## C15 SrAl2
r2SCAN results
high-frequency edge of the phonon DOS: 289 cm-1
centroid of the phonon DOS: 168 cm-1
Debye temperature Θ_D based on the mean phonon frequency ⟨ω⟩: 322 K
maximum phonon gap: 7 cm-1
zero-point energy correction: 31.2 meV per atom
specific heat at constant volume at 298 K: 0.498 J/g·K